Simulation summary

Within PBEsol, V4Ru2N (Fd-3m) is found to have a density of 8.27 g/cm³ and a states at Fermi level of 0.97 per eV per atom. Within r2SCAN, Cs2ThF6 (Fm-3m) is found to have a density of 4.67 g/cm³, an energy above competing phases of 162 meV/atom and a cohesive energy of 5.10 eV/atom. Within PBE, Er2WOs3 (P63/mmc) is found to have a density of 16.47 g/cm³, an energy above competing phases of -25 meV/atom and a states at Fermi level of 1.04 per eV per atom. Within r2SCAN, silver chromium diselenide (R3m) is found to have a density of 6.23 g/cm³ and a cohesive energy of 3.43 eV/atom. Within PBE, Na3(SO4)Br (R3m) is found to have a density of 2.46 g/cm³, an energy above competing phases of 44 meV/atom and a cohesive energy of 3.95 eV/atom. Within r²SCAN+rVV10, cobalt oxide hydroxide (R3m) is found to have a density of 5.02 g/cm³ and a cohesive energy of 4.55 eV/atom. In experiments on CoO(OH) (NaHF2 type, R-3m), the density is 4.92 g/cm³ (X-ray density, X-ray powder diffraction). Within r2SCAN, CsCl-type CsH (Pm-3m) is found to have a density of 4.01 g/cm³, an energy above competing phases of 15 meV/atom and a cohesive energy of 1.75 eV/atom. Experiment gives CsH (Fm-3m) a cohesive energy of 82.7 kcal/mol, or 1.79 eV per atom (298 K). Experiment gives CsH (rock salt, Fm-3m) a density of 3.42 g/cm³ (direct determination). Within r²SCAN+U+rVV10, NiTi(OH)6 (R3) is found to have a density of 3.24 g/cm³. γ′-Fe3PdN was studied in r²SCAN+rVV10, where its density equals 8.49 g/cm³, its energy above competing phases equals -42 meV/atom, its cohesive energy equals 4.98 eV/atom and its states at Fermi level equals 0.65 per eV per atom. Ca3Mn2Fe3O12 (P1) was studied in r2SCAN, where its density equals 4.19 g/cm³, its energy above competing phases equals 68 meV/atom and its cohesive energy equals 5.28 eV/atom. Sr2BC2N2(CN) (R3m) was studied in r2SCAN, where its density equals 2.94 g/cm³, its energy above competing phases equals 473 meV/atom and its cohesive energy equals 5.61 eV/atom. Within r2SCAN, LiErRh2 (Fm-3m) is found to have a density of 9.98 g/cm³, an energy above competing phases of 51 meV/atom and a states at Fermi level of 0.35 per eV per atom. Within r²SCAN+rVV10, Li3FeSe2I2 (P-4m2) is found to have a density of 3.84 g/cm³, an energy above competing phases of 34 meV/atom and a cohesive energy of 3.29 eV/atom. Within r2SCAN, HgTi2N2Cl4 (P21/c) is found to have a density of 4.04 g/cm³, an energy above competing phases of 41 meV/atom and a cohesive energy of 4.20 eV/atom. Al2TaO5F (C2/m) was studied in r²SCAN+D4, where its density equals 5.20 g/cm³. MnCoB (Pbam) was studied in r2SCAN, where its density equals 7.43 g/cm³, its energy above competing phases equals -41 meV/atom, its cohesive energy equals 5.09 eV/atom and its states at Fermi level equals 0.35 per eV per atom.